Calculated properties

Formula & Case & Method & Remark & Result \\
\hline
aqueous oxidation of the Si-H bond of Si(NH2)3-H (a cluster model of hydrogen-rich nitride or polysilazane) by H2O2 & 3 extra explicit H2O, [etchant] = 1 M, multistep oxidation pathway & r2SCAN-D4/SMD//B3LYP-D4 & this method missed its lab check; in ωB97M-V/SMD it lies below a neighboring minimum, so is no barrier from that side & Gibbs energy ΔG of the 2-fold H-transfer transition state TS4 referenced to the separate reactants at 25 °C 17.1 kJ/mol \\
Si(100)-(2×1):H with H–Si–Si–H dimers & Al atom (in C2H6Al; bonded to 2 C, and to Si of the surface) of reacted AlHMe2 (inserted into a surface Si-Si bond), surface coverage 0.85 nm⁻² & r2SCAN+rVV10 & other products may be lower & bond distance R(Al–C) 1.96 angstrom; Al–Si bond length to the surface 2.48 angstrom; height along the surface normal, measured from the adsorbate-free slab's topmost heavy atom 2.2 angstrom \\
gas-phase reaction SnMe(NMe2)3 → SnMe(NMe2)2 + NMe2 & - & ωB97M(2)//PBE0-D3(BJ) & not checked against measurements & ΔH_diss(298 K) of the bond 257.3 kJ/mol \\
reduced-density amorphous InGaZnO4 (ρ = 4.75 g cm⁻³) & O atom (bonded to 1 In and 2 Ga; 3.01 Å from the defect) at an O vacancy (charge +2; the missing O was bonded to 1 In and 2 Zn; nearest metals In at 2.3 Å, Zn at 2.5 Å, Zn at 2.8 Å, Ga at 3.2 Å and Ga at 3.4 Å) & r2SCAN meta-GGA & such values missed their lab check; a learned potential made the glass & ¹⁷O NMR quadrupolar coupling parameter C_Q -5.23 MHz; asymmetry ηQ of the quadrupole coupling tensor 0.58 \\
Ga dangling bond (backed by two As and one O) with added OH near the interface of Al2O3 on cation-terminated In0.5Ga0.5As(001) & 0.4 Å into In0.5Ga0.5As from interface 1 (cation-terminated top (001) face of In0.5Ga0.5As, in contact with Al2O3) & r2SCAN meta-GGA & one site in one model; this method missed its lab check & O–H bond length in charge state 0 0.967 angstrom; harmonic O-H stretch frequency at charge 0 3692 cm-1; anharmonically corrected O-H stretching frequency, q = 0 3490 cm-1; harmonic ω(O-D) at charge state 0 2688 cm-1; anharmonic O-D stretch wavenumber at charge state 0 2580 cm-1 \\
an O vacancy in amorphous In-Ga-Zn oxide (In:Ga:Zn = 10:1:1) & 177-atom sample no. 6, Fermi level at the conduction band minimum, against ½O2 & HSE06 hybrid DFT & a learned potential made the glass; not checked against measurements; corrected for the glass's own relaxation & lowest defect formation energy over all sites, charge state +2 1.01 eV; lowest defect formation energy over all sites, charge state 0 2.05 eV \\
Gd–Ti co-doped polar o-phase HfO2 (Pca2_1) with Gd on 6.25% and Ti on 3.12% of cation sites, compensated by vacancies on 1.56% of O sites & fully relaxed, one Hf29Gd2TiO63 SQS, uniform switching through the tetragonal P4_2/nmc structure & r2SCAN+rVV10 & not checked against measurements; the tetragonal structure is distorted & polarisation switching barrier 47.2 meV per formula unit; energy of the switched state relative to the initial state, with the dopant sites unchanged 2.6 meV per formula unit; switched charge density along c divided by two (Ps) 48.6 μC/cm² \\
gaseous POCl3 & name: phosphoryl chloride & ωB97X-D3(BJ) & - & P–O separation 1.450 angstrom; P–Cl interatomic distance (central atom to ligand) 1.993 angstrom; angle subtended at P by two Cl atoms 103 °; θ(Cl–P–O) 115 ° \\